Crystal, Symmetry, System, Functional, Remark, Result
tetragonal Ag1 Au1 Hf1 Zr1(110) surface, P4mm, 4.9 Å thin film, r2SCAN+SOC, -, work function Φ 4.15 eV
monoclinic Bi1 In1 Sb2 Se6, Cm, "isolated sheet, 2 monolayers", r2SCAN+D4, doubtful, mh* (harmonic average over directions) 0.868 m_e
monoclinic Ag1 Ga1 P2 S6, C2, -, r2SCAN+D3(BJ), -, mh* (harmonic average over directions) 0.850 m_e; median photon energy hν for optical transitions 5.921 eV
tetragonal ordered K₀.₂Na₀.₈I, I4/mmm, -, DFT (PBEsol), -, lowest optical-branch frequency at the BZ center (negative for an imaginary mode) 21.86 cm-1
trigonal Pb2 S2 Sn1 Te1(112̄0) surface, P3̄m1, 8.5 Å thin film, DFT (PBEsol), -, surface energy 0.29 J m-2
monoclinic O6 Pb1 Sn1 Sr2, P2₁/c, -, r2SCAN meta-GGA, -, formation enthalpy -2.20 eV per atom
monoclinic As3 Ga1 In3 N1(010) surface, Cm, 6.0 Å thin film, HSE12s, -, electron affinity 4.28 eV
Ca3Ag3As2Sb, P-62m, "(10-10) surface, 18.7 Å film", PET-OMat-S (machine-learned potential), -, surface energy 0.80 J m-2
monoclinic Ag1 Ca1 La1 Te3, P2₁/m, -, DFT (PBEsol), without LO-TO splitting, highest Γ-point phonon frequency 192 cm-1
monoclinic Cl1 Cu1 Se2, P2₁/c, -, r2SCAN+D3(BJ)-ATM, -, V/N 23.6 Å³/atom
orthorhombic S2 Sc2 Se1(100) surface, Immm, 7.4 Å thin film, r2SCAN meta-GGA, -, VBM depth below vacuum 5.38 eV
tetragonal Hf1 Si2 Ti2, P4/mbm, "neutral interstitial C atom, simulation box of 30 atoms", r2SCAN+SOC, -, density of states N(E) averaged over approximately EF ± 0.4 eV 0.586 states/eV per atom
tetragonal C2 La1 Rh1, P4₁, -, optB86b-vdW, -, computed gap between the highest occupied and lowest unoccupied levels 0.000 eV
rhombohedral Be1 S3 Te2 Zn4(112̄0) surface, R3m, 7.9 Å thin film, r2SCAN+rVV10+SOC, doubtful: it includes the strain energy of another functional's geometry, surface energy 0.30 J m-2
rhombohedral V7 Zn1, R3̄m, "neutral vacancy on the vanadium sublattice (next to 7 V and 1 Zn), 32-atom host supercell, Zn-rich regime", PET-MAD-S 1.6 (machine-learned potential), -, defect formation energy 2.25 eV
monoclinic Te3 Zr1, P2₁/m, "isolated sheet, number of layers: 1", r2SCAN+SOC, -, density of states N(E) averaged over approximately EF ± 0.2 eV 0.257 states/eV per atom